{"compound": "monoclinic PtSnSe₄", "space_group": "P2/m, No. 10", "method": "PBE+D3(BJ)", "average of the 3 shortest interatomic distances from the Se site [angstrom]": 2.630}
{"compound": "monoclinic Nb₃TaSe₈", "space_group": "P2/m, No. 10", "method": "PBEsol", "average of the 3 shortest interatomic distances from the Se site [angstrom]": 2.560}
{"compound": "monoclinic MoZrSe₄", "space_group": "P2/m, No. 10", "method": "rVV10", "average of the 3 shortest interatomic distances from the Se site [angstrom]": 2.658}
{"compound": "SnTiMoSe6", "space_group": "Cm", "method": "rev-vdW-DF2", "average of the 3 shortest interatomic distances from the Se site [angstrom]": 2.624}